DFT results

Pb at the Σ7 (321)[-111] symmetric tilt grain boundary in fcc Au, one solute atom per 0.95 nm² | r2SCAN (remark: not checked against measurements) | solute energy at the most stable free-surface site on either side of the fracture, relative to substitutional solution in bulk Au (negative = segregates) -1.62 eV